DFT results

We ran an optimally tuned hybrid (PBE-based) on potassium hexafluorotantalate (Fm-3m) and found that its tuned share of exact exchange at short range is 46.3 % and its spread of the Wannier function that it's tuned on is 2.40 Å².
When bismuth(III) sulfide (P-3m1) is calculated with an optimally tuned hybrid (PBE-based), the tuned share of exact exchange at short range is 18.4 % and the spread of the Wannier function that it's tuned on is 3.63 Å².
When ordered Rb0.5K1.5PtTe2 (Pmm2) is calculated with an optimally tuned hybrid (PBE-based), the tuned share of exact exchange at short range is 34.2 % and the spread of the Wannier function that it's tuned on is 3.13 Å².
We ran an optimally tuned hybrid (PBE-based) on CdBr2 (P-3m1) and found that its tuned share of exact exchange at short range is 40.0 % and its spread of the Wannier function that it's tuned on is 2.11 Å².
When NaO8Tc2Tl (I-4) is calculated with an optimally tuned hybrid (PBE-based), the tuned share of exact exchange at short range is 47.5 % and the spread of the Wannier function that it's tuned on is 4.67 Å².
We ran an optimally tuned hybrid (PBE-based) on NaPZn (P4/nmm) and found that its tuned share of exact exchange at short range is 21.5 % and its spread of the Wannier function that it's tuned on is 3.93 Å².
When CdK2S4Si (I-42m) is calculated with an optimally tuned hybrid (PBE-based), the tuned share of exact exchange at short range is 33.8 % and the spread of the Wannier function that it's tuned on is 2.02 Å².
We ran an optimally tuned hybrid (PBE-based) on Sr2AlNbO6 (Fm-3m) and found that its tuned share of exact exchange at short range is 25.6 % and its spread of the Wannier function that it's tuned on is 1.19 Å².
When BiCdClO2 (P2_1/m) is calculated with an optimally tuned hybrid (PBE-based), the tuned share of exact exchange at short range is 20.9 % and the spread of the Wannier function that it's tuned on is 1.57 Å².
We ran an optimally tuned hybrid (PBE-based) on Cs2PtP2 (Cmcm) and found that its tuned share of exact exchange at short range is 19.1 % and its spread of the Wannier function that it's tuned on is 2.01 Å².
We ran an optimally tuned hybrid (PBE-based) on BiHf2O6Rb (Cm) and found that its tuned share of exact exchange at short range is 23.4 % and its spread of the Wannier function that it's tuned on is 1.30 Å².
When Cs2Hg3Te4 (Ibam) is calculated with an optimally tuned hybrid (PBE-based), the tuned share of exact exchange at short range is 28.1 % and the spread of the Wannier function that it's tuned on is 5.82 Å².
We ran an optimally tuned hybrid (PBE-based) on LiInS2 (Pna21) and found that its tuned share of exact exchange at short range is 31.3 % and its spread of the Wannier function that it's tuned on is 2.12 Å².
We ran an optimally tuned hybrid (PBE-based) on demicheleite-(I) (bismuth sulfoiodide) and found that its tuned share of exact exchange at short range is 33.8 % and its spread of the Wannier function that it's tuned on is 2.97 Å².
When Ag2S4SiSr (I-42m) is calculated with an optimally tuned hybrid (PBE-based), the tuned share of exact exchange at short range is 30.0 % and the spread of the Wannier function that it's tuned on is 2.06 Å².
When Cs2MgBrCl3 (Pnma) is calculated with an optimally tuned hybrid (PBE-based), the tuned share of exact exchange at short range is 51.4 % and the spread of the Wannier function that it's tuned on is 2.31 Å².
We ran an optimally tuned hybrid (PBE-based) on ordered Cs0.5K0.5AuS2 (P4/mnc) and found that its tuned share of exact exchange at short range is 24.3 % and its spread of the Wannier function that it's tuned on is 2.42 Å².
When CsNbMoO6 (Ima2) is calculated with an optimally tuned hybrid (PBE-based), the tuned share of exact exchange at short range is 20.3 % and the spread of the Wannier function that it's tuned on is 1.24 Å².
We ran an optimally tuned hybrid (PBE-based) on magnesium polonide (P6_3mc) and found that its tuned share of exact exchange at short range is 44.0 % and its spread of the Wannier function that it's tuned on is 3.14 Å².
We ran an optimally tuned hybrid (PBE-based) on ThCr2Si2-type BaCu2S2 and found that its tuned share of exact exchange at short range is 25.7 % and its spread of the Wannier function that it's tuned on is 0.68 Å².
When CsIO6Pb (P312) is calculated with an optimally tuned hybrid (PBE-based), the tuned share of exact exchange at short range is 24.3 % and the spread of the Wannier function that it's tuned on is 3.08 Å².
We ran an optimally tuned hybrid (PBE-based) on CuLi3S2 (Ibam) and found that its tuned share of exact exchange at short range is 27.9 % and its spread of the Wannier function that it's tuned on is 0.62 Å².
When HgO2Tl2 (C2/m) is calculated with an optimally tuned hybrid (PBE-based), the tuned share of exact exchange at short range is 15.6 % and the spread of the Wannier function that it's tuned on is 1.64 Å².
When BaHgO2 (P63/mmc) is calculated with an optimally tuned hybrid (PBE-based), the tuned share of exact exchange at short range is 23.8 % and the spread of the Wannier function that it's tuned on is 1.63 Å².
We ran an optimally tuned hybrid (PBE-based) on Li2SrTiO4 (I-42m) and found that its tuned share of exact exchange at short range is 26.2 % and its spread of the Wannier function that it's tuned on is 1.21 Å².
When Li6YScO6 (R3) is calculated with an optimally tuned hybrid (PBE-based), the tuned share of exact exchange at short range is 30.4 % and the spread of the Wannier function that it's tuned on is 1.02 Å².
When CuOSeY (R-3m) is calculated with an optimally tuned hybrid (PBE-based), the tuned share of exact exchange at short range is 25.9 % and the spread of the Wannier function that it's tuned on is 2.96 Å².
We ran an optimally tuned hybrid (PBE-based) on Cs2InGaBr6 (Fm-3m) and found that its tuned share of exact exchange at short range is 44.8 % and its spread of the Wannier function that it's tuned on is 1.88 Å².
We ran an optimally tuned hybrid (PBE-based) on Sr2HgF6 (Immm) and found that its tuned share of exact exchange at short range is 41.3 % and its spread of the Wannier function that it's tuned on is 0.72 Å².
When AsCaNa (F-43m) is calculated with an optimally tuned hybrid (PBE-based), the tuned share of exact exchange at short range is 38.7 % and the spread of the Wannier function that it's tuned on is 3.02 Å².
We ran an optimally tuned hybrid (PBE-based) on InKTe2 (I4/mcm) and found that its tuned share of exact exchange at short range is 32.8 % and its spread of the Wannier function that it's tuned on is 2.90 Å².
We ran an optimally tuned hybrid (PBE-based) on BiCdIO2 (P2_1/m) and found that its tuned share of exact exchange at short range is 38.8 % and its spread of the Wannier function that it's tuned on is 2.44 Å².